Relaxed structures from a DFT study of the aqueous cleavage of the Si-Si bond of SiH(OSiH3)(SiH3)-SiH3 (a cluster model of silicon's native oxide) by HF with H3O⁺; 3 further explicit waters, its parts already together

They can include metastable forms and fragments. Learned potentials proposed many of the starting structures.

The reactants' complex (1 F, 20 H, 5 O and 4 Si atoms, charge +1, singlet), relaxed in B3LYP-D4 in a continuum of water:
30
pbc="F F F"
Si -3.398 1.47 -0.071
O -1.775 1.15 0.183
Si -0.674 1.729 1.331
Si 0.551 3.49 0.372
Si 0.697 -0.045 2.039
F 3.269 -1.782 -1.404
O -0.755 -0.614 -1.559
O -0.579 -2.876 -0.278
O 1.548 0.131 -2.217
O 2.11 -3.342 0.018
H -3.797 0.69 -1.261
H -4.168 1.05 1.122
H -3.579 2.922 -0.303
H -1.478 2.235 2.478
H 1.34 2.978 -0.781
H 1.487 4.053 1.381
H -0.355 4.566 -0.109
H 1.677 -0.396 0.983
H 1.43 0.388 3.257
H -0.125 -1.242 2.357
H 2.78 -2.44 -0.784
H 0.218 -0.298 -1.815
H -0.697 -1.499 -1.064
H -1.145 0.055 -0.928
H -1.023 -2.824 0.586
H -1.018 -3.605 -0.748
H 1.777 0.966 -1.778
H 2.214 -0.526 -1.906
H 1.134 -3.19 -0.05
H 2.335 -3.193 0.951

The products' complex (1 F, 20 H, 5 O and 4 Si atoms, charge +1, singlet), relaxed in B3LYP-D4 in a continuum of water:
30
pbc="F F F"
Si -0.335 3.229 -1.004
O -0.857 1.64 -1.065
Si -1.103 0.451 -2.172
Si -3.002 -0.813 -1.628
Si 2.707 0.48 -0.168
F 0.201 -0.538 -2.079
O 2.154 -1.349 3.002
O -1.318 0.616 1.618
O -0.177 -1.667 1.925
O 0.253 -2.81 -0.331
H -1.515 4.097 -0.799
H 0.599 3.345 0.135
H 0.339 3.555 -2.281
H -1.047 1.029 -3.533
H -4.197 0.061 -1.726
H -2.867 -1.336 -0.247
H -3.122 -1.94 -2.587
H 1.503 0.594 0.681
H 2.896 -0.927 -0.594
H 2.557 1.349 -1.361
H 2.304 -0.441 3.311
H -0.493 -3.369 -0.602
H -0.026 -2.108 1.011
H 2.279 -1.905 3.788
H -0.957 1.261 2.247
H 3.896 0.92 0.604
H -0.614 -0.749 1.787
H 0.733 -1.527 2.364
H 0.337 -2.138 -1.031
H -1.129 0.989 0.734
